Computed values

r2SCAN on r2SCAN+rVV10 geometries run on (-111)-oriented monoclinic ZrO2 after surface hydroxylation (4.5 × 10¹⁴ OH/cm² in bridging sites), I atom (bonded to Si, and to Zr of the surface; accepting 2 H bonds from O) of intact adsorbed SiH2I2, coverage 0.75 per nm² (remark: at best metastable, as a reacted form is lower; a bond of the surface opens) finished: Bader effective charge of iodine in the ground state = -0.58 e, net Bader charge of the core-ionized iodine atom, core-hole charge included = 0.07 e, Bader electrons gained by the adsorbate upon core-hole creation (overestimates the charge transfer) = 0.22
r2SCAN run on AlSc (space group Pm-3m), substrate-free layer, 1.18 nm thick, parallel to the (100) plane, 7 atomic layers, both faces Al-terminated (remark: not checked against measurements) finished: energy per atom relative to the bulk crystal at 0 K (excess atoms referenced to Al metal) = 0.246 eV per atom, nominal-area surface energy γ (0 K, excess atoms at the chemical potential of bulk Al metal) = 1.21 J m-2
r2SCAN+rVV10//rev-vdW-DF2 run on Si-terminated PtSi(011) (axes b < a < c) with 7.6 Pt per nm² preadsorbed plus adsorbed atomic H, 1.58 nm² cell (remark: the same calculation in rev-vdW-DF2 missed its lab check on clean surfaces; the surface itself rearranges; the layer rearranges into a lower form than its reference) finished: reaction energy of formation from gaseous H2 = -0.75 eV, change in adsorption energy relative to the clean surface (positive = weaker binding) = 0.07 eV
HSE06+D3(BJ) run on missing sulfur atom with 2 added hydrogen atoms near the monolayer-MoS2/amorphous-SiO2 interface, 1.5 Å into the monolayer MoS2 from interface 1 (remark: one site in one model) finished: net spin magnetic moment in charge state 0 = 0.00 μ_B
r2SCAN with half a core hole run on amorphous InGaZnO4 quenched at 3 K/ps, O atom (neighbours Ga at 1.86 Å (which has 4 O), Ga at 1.86 Å (5 O), Zn at 1.93 Å (4 O)), defect-free, quenched sample 6, 1 eV broadening, energy scale calibrated to ZnO's measured peak (remark: not checked against measurements; a learned potential made the glass) finished: σ_peak (O K-edge absorption, 1st of 3 peaks) = 1.16 Mb, peak absorption cross section at the oxygen K edge (2nd peak out of 3) = 1.33 Mb, oxygen K-edge X-ray absorption cross section at peak 3 of 3 = 0.70 Mb
HSE06 run on N vacancy near the interface of SiO2 on Si3N4 (model 2), 1.2 Å into the amorphous Si3N4 from interface 2, at a site bonded to 3 Si (remark: one site in one model; the defect moves or rebonds away from this site; this method missed its lab check; includes rebonding) finished: ΔQ (+1/-1) = 13.9 amu^½ Å
r2SCAN run on α-cristobalite SiO2(101) slab bearing 4.9 chlorine atoms per square nanometer, one impact of a neutral 25 eV Ar atom, incident along the normal, on a line that passes 1.52 Å from Cl 1.5 Å above the top and 1.48 Å from Si 0.5 Å below the top, slab at 0 K (remark: not checked against measurements; one trajectory, not a mean) finished: lasting energy change of the relaxed slab holding the Ar and whatever left it, at rest, relative to the untouched slab and the free projectile = 1.78 eV
DD-PBE0 on HSE06 geometries run on α-Al2O3 (space group R-3c), Rh interstitial (Rh(i)), charge 0, spin 1/2, about C1 symmetry, nucleus: Al with 5 O at 1.78 to 2.20 Å and 1 Rh at 2.16 Å, 2.16 Å from the atom with the most spin finished: ²⁷Al quadrupolar coupling constant = -16.0 MHz, integrated spin magnetization in the atom's Voronoi volume = -0.023 electrons
transition-state theory on PBEsol with r2SCAN+rVV10's prefactor run on Rh adatom on Pt(111) (remark: the same calculation in r2SCAN+rVV10 missed its lab check on barriers) finished: rate constant k_hop(25 °C) per path, easiest direction = 1.2e+08 s⁻¹, rate constant k_hop(100 °C) per path, easiest direction = 8.1e+08 s⁻¹, rate constant k_hop(250 °C) per path, easiest direction = 7.3e+09 s⁻¹, rate constant k_hop(400 °C) per path, easiest direction = 2.5e+10 s⁻¹
r2SCAN with half a core hole run on amorphous In-Zn-O with In:Zn = 1:5, O atom (of a hydroxyl; neighbours Zn at 1.97 Å (which has 4 O), Zn at 2.09 Å (4 O), Zn at 2.22 Å (5 O); H at 0.993 Å; 0.99 Å from the defect) at interstitial H (charge +1; as a hydroxyl; nearest metals Zn at 2.3 Å, Zn at 2.4 Å, Zn at 2.5 Å, Zn at 2.5 Å and Zn at 2.8 Å), 1 eV broadening, energy scale calibrated to ZnO's measured peak (remark: such values missed their lab check; a learned potential made the glass) finished: O K-edge absorption threshold (taken at a cross-section of 0.25 Mb) = 533.21 eV, O K-edge absorption centroid position in the 528–548 eV window = 539.98 eV, E_peak of the O K-edge absorption (single peak) = 539.9 eV
r2SCAN+rVV10 run on otherwise H-terminated Si0.25Ge0.75(001)-(2×1), gain peak (mostly the symmetric stretch of H bonded to B and Si) in the infrared difference spectrum (after less before, reacting groups only, field normal to the surface, 20 cm-1 line width) of the step B2H6(g) → BH3* + BH3(g) (at the two atoms of one dimer (bare Si and bare Si)), 2.5 nm² cell (remark: the product may have lower forms) finished: ω_harm = 1715 cm^-1
r2SCAN ΔSCF on r2SCAN+rVV10 geometries run on amorphous Ta2O5 with 4.7 OH per nm², surface O atom (bonded to H and Ta, and to Ta of the adsorbate; level with the adsorbate-free surface's top heavy atom) beside the adsorbed product of the step O-Ta(NMe2)4* + H2O → O-Ta(NMe2)3(OH)* + HNMe2 (earlier: Ta(NMe2)5 binds at O-H and loses NMe2 as HNMe2), coverage 0.79 per nm² (remark: its lab check passed, but had no case like this; one small patch, and a learned potential made the glass; the surface is metastable, as it has a lower form; the product may have lower forms) finished: binding energy E_b of the oxygen 1s level with respect to the vacuum level of the surface without adsorbates (calibrated to one measured line) = 536.87 eV, XPS chemical shift of O 1s from the substrate component = 1.64 eV, initial-state part of BE(O 1s) − BE(substrate O 1s) = 0.54 eV, final-state term of ΔE_B(O 1s) relative to the substrate peak = 1.10 eV
HSE06 on r2SCAN geometries run on glassy In2O3, In atom (bonded to 5 O; to 6 O without the defect; 3.75 Å from the defect) at an O vacancy (charge +2; the missing O was bonded to 3 In; nearest metals In at 2.3 Å, In at 2.3 Å, In at 2.6 Å, In at 3.0 Å and In at 3.5 Å) (remark: such values missed their lab check, which had only other elements; a learned potential made the glass; includes a lasting rearrangement of the glass) finished: C_Q(¹¹⁵In) = 304 MHz
r2SCAN-D4/SMD//B3LYP-D4 run on Si–H oxidation in Si(SiH3)2(OH)–H (Si model cluster) by ClO⁻(aq), 3 further explicit waters, etchant at 1 mol/L, multistep oxidation (remark: this method missed its lab check; the change with temperature is unreliable; only the oxidant's O transfer was searched, and its Cl transfer may be much faster) finished: log10 of the Eyring rate constant per bond (s⁻¹) at 80 °C and 1 M etchant = 6.5
rev-vdW-DF2 run on reaction HCHO* → HCO* + H* on Ru(0001) precovered with 2.9 TMM per nm², 1.02 nm² cell, tmm: trimethylenemethane (remark: this method missed its lab check on clean surfaces' barriers; an adsorbed state may be short-lived) finished: E_a of the reverse step, with the products adsorbed apart as the reference = 0.45 eV
DD-RSH-CAM run on ordered Mg0.25Zn0.75Se (space group P-43m), Se-site C (CSe), an ordered alloy (remark: a charge may not be stable) finished: (+1/0) CTL above the VBM = 0.83 eV, donor ionization energy (+1/0) = 2.54 eV
HSE06 run on alpha-quartz GeO2, Ge-site Al paired with Ge-site Si (AlGe–SiGe), charge +1, spin 1, about C1 symmetry, nucleus: O with 1 Al at 1.84 Å and 1 Ge at 1.86 Å, with the most spin finished: a_iso(¹⁷O) = -24.9 MHz, anisotropic part b of the ¹⁷O hyperfine interaction (A∥ = a_iso + 2b) = -64.2 MHz, ¹⁷O nuclear quadrupole coupling e²Qq/h = -13.4 MHz, asymmetry parameter η = 0.69, integrated spin magnetization in the atom's Voronoi volume = 0.864 electrons, integrated s spin density inside the atomic PAW sphere = 0.013 electrons
rev-vdW-DF2 with spin-orbit coupling run on AcBbA BcCaB configuration of double-layer In2S3 (α-In2Se3 structure type, inner cations tetrahedral, outer cations octahedral), at -4% biaxial strain, sites lettered from the bottom, anions in capitals (remark: not checked against measurements; a layer's own planes slip at some shifts, so it may keep its form only by symmetry) finished: vacuum-aligned VBM at Γ (upper-side vacuum) = -6.901 eV, wavefunction weight on layer 1 from the bottom at the valence band edge E_v = 0.00 %, wavefunction weight on layer 2 from the bottom at the valence band edge E_v = 100 %, E_CBM(Γ) − E_vac (top side) = -6.054 eV, projected weight of the lowest-energy conduction band state on layer 1 from the bottom = 50 %, projected weight of the lowest-energy conduction band state on layer 2 from the bottom = 50 %
HSE06 run on Al2O3/In0.5Ga0.5As(110) with As_Ga near the interface, 5.0 Å into the In0.5Ga0.5As from interface 2, the lower (110) face of In0.5Ga0.5As against Al2O3, at a site bonded to 4 As (remark: one site in one model; this method missed its lab check) finished: Fermi-contact term A_iso for As-75, atom of highest spin density, q = +1 = 274.2 MHz
PBEsol on HSE06 geometries run on monoclinic HfO2, Hf-site W paired with the O vacancy (WHf–VO), charge -2, spin 1, on the O site with 3 Hf at a mean 2.08 Å, about C1 symmetry, nucleus: W with 4 O at 2.06 to 2.18 Å and 2 Hf at 2.75 to 2.77 Å, part of the defect and with the most spin (remark: transition-metal guests' couplings missed their lab check; the ground state is unsure; much of the isotropic part may be the PAW potential's error; the PAW potential made test molecules' isotropic parts too large; the orbital term is left out, and may be large; the isotropic part lacks core polarization) finished: A_iso(¹⁸³W) = -36.4 MHz
r2SCAN with half a core hole run on amorphous Ga-Zn-O with Ga:Zn = 5:1, O atom (neighbours Ga at 1.83 Å (which has 4 O), Ga at 1.93 Å (5 O), Ga at 1.94 Å (5 O)), defect-free, quenched sample 8, 1 eV broadening, energy scale calibrated to ZnO's measured peak (remark: not checked against measurements; a learned potential made the glass) finished: σ_peak (O K-edge absorption, 1st of 2 peaks) = 1.11 Mb, peak absorption cross section at the oxygen K edge (2nd peak out of 2) = 0.98 Mb
PBEsol run on bare Ge(100), with buckled dimers (p(2×2)), band of the symmetric C-H stretch of CH3 bonded to Si (3 modes per cell) at the reacting site after the step SiMe3(NMe2) → SiMe3* + NMe2*, 1.3 nm² cell (remark: the product may have lower forms) finished: intensity-weighted harmonic frequency ΣI_iω_i/ΣI_i = 2935 cm^-1
r2SCAN + transition-state theory run on interstitial H in amorphous In-Sn-Zn oxide (In:Sn:Zn = 1:1:1), 150-atom sample no. 3 (remark: a learned potential made the glass; the activation energy is too high, to judge by measurements on In-Ga-Zn oxides) finished: log10 of the defect diffusivity in cm²/s, charge +1, 100 °C = -15.9, log10 of the defect diffusivity in cm²/s, charge +1, 200 °C = -13.2, log10 of the defect diffusivity in cm²/s, charge +1, 300 °C = -11.5, log10 of the defect diffusivity in cm²/s, charge +1, 400 °C = -10.2
PBEsol on r2SCAN geometries run on IrSi (space group Pnma), Mg migration by the vacancy mechanism, on Si's site, paired with a vacancy of Si, axes b < a < c (remark: the same calculation in r2SCAN missed its lab check; an upper bound) finished: activation energy for diffusion with a frozen-in vacancy concentration = 1.04 eV
collision-limit rate theory on ωB97M-V//ωB97X-D3(BJ) run on protolytic elimination of HCl from CoCl2 + CH3OH to form Co(CH3O)Cl in the gas phase (remark: this method missed its lab check on rates; no saddle was found, and the real rate may be far lower) finished: common logarithm of an upper bound on the high-pressure-limit reaction probability per collision at 100 °C = -7.8, common logarithm of an upper bound on the high-pressure-limit reaction probability per collision at 200 °C = -6.0, common logarithm of an upper bound on the high-pressure-limit reaction probability per collision at 300 °C = -4.9, common logarithm of an upper bound on the high-pressure-limit reaction probability per collision at 400 °C = -4.1
r2SCAN-D4/SMD//B3LYP-D4 run on Si-O bond cleavage of Si(OH)F2-OH by aqueous HF together with H3PO4, 3 further explicit waters, etchant at 1 mol/L, its parts already together, associative path (remark: this method missed its lab check; the change with temperature is unreliable) finished: log10 of the pseudo-first-order Eyring rate constant per bond in s⁻¹ at 80 °C and 1 mol/L preassociated etchant = 7.5, log10 of the pseudo-first-order Eyring rate constant per bond in s⁻¹ at 160 °C and 1 mol/L preassociated etchant = 6.6
HISS run on wurtzite GaN (space group P63mc), Sc on Ga's site next to interstitial N, net spin 1 μB at charge +2 and 2 μB at charge +1 (remark: such values missed their lab check) finished: Franck–Condon relaxation energy in charge state +2 after a vertical transition from charge state +1 = 1.24 eV, S_HR in charge state +2, from the geometry of charge state +1 = 26, effective phonon frequency ħΩ for charge state +2 in the +2/+1 configuration coordinate diagram = 44 meV, Franck–Condon relaxation energy in charge state +1 after a vertical transition from charge state +2 = 1.76 eV, S_HR in charge state +1, from the geometry of charge state +2 = 27, effective phonon frequency ħΩ for charge state +1 in the +2/+1 configuration coordinate diagram = 64 meV
rev-vdW-DF2 run on AlH3(N(CH3)3) adsorbate on Mo(110) predosed with 5.3 I per square nanometre, 1.12 nm² cell (remark: this method missed its lab check on clean surfaces; it may split as it lands; an adsorbed state may be short-lived) finished: change in adsorption energy relative to the clean surface (positive = weaker binding) = 1.10 eV
r2SCAN-D4/SMD//B3LYP-D4 run on Ga(OH)2(H2O)–NH2 + H3O⁺(aq) (Ga–N acid hydrolysis, GaN cluster model), 3 further explicit waters, etchant at 1 mol/L, hydrolysis (remark: this method missed its lab check; the metal has fewer neighbors than in many solids, so may react far more easily than its film; the metal may hold too few waters; ωB97M-V's barriers on metals are below measured ones) finished: overall free-energy barrier ΔG‡ (25 °C, largest climb from the reactants or any earlier minimum) = 50.2 kJ/mol, log10 of the Eyring rate constant per bond (s⁻¹) at 25 °C and 1 M etchant = 4.0
r2SCAN on HSE06 geometries run on β-Ga2O3 (space group C2/m), Al on Ga's site next to Ti on Ga's site, charge 0, spin 1/2, on the Ga site with 6 O at a mean 2.00 Å and the Ga site with 6 O at a mean 2.00 Å, about C1 symmetry, nucleus: Al with 6 O at 1.87 to 2.00 Å, part of the defect, 3.04 Å from the atom with the most spin finished: ²⁷Al quadrupolar coupling constant = -1.72 MHz, integrated spin magnetization in the atom's Voronoi volume = 0.005 electrons
r2SCAN on r2SCAN+rVV10 geometries run on SiO2 glass with six Si atoms per OH group (represented by Si36O75H6), reaction Si-O + H2S → Si-SH + H-O of one molecule with one Si-O bond, lowest found in a search over such bonds (remark: barely checked against measurements; the glass is a bond-switching model; probably about 0.2 eV too low, to judge by coupled cluster on molecules) finished: transition-state energy relative to the gas-phase molecule and pristine glass = 1.26 eV
HSE06-D3(BJ)//r2SCAN+rVV10 with a CCSD(T) cluster correction run on (100)-oriented Si0.5Ge0.5 with a 2×1 surface whose dimer atoms each carry one H, etch step H(g) → H (on the site's neighbour Si), with none of the surface's bonds parted (the first reaction of H• near the Ge-Si back bond of (*Ge)(*Si)GeH2; once the site has reacted with 1 H2), near the site: one Si that starts bonded to Si at 2.35, Si at 2.37, Si at 2.38 and Ge at 2.39 Å, 1.22 nm² cell (remark: not checked against measurements; one random arrangement of the alloy) finished: energy change on forming the product from the separated reactants = -0.50 eV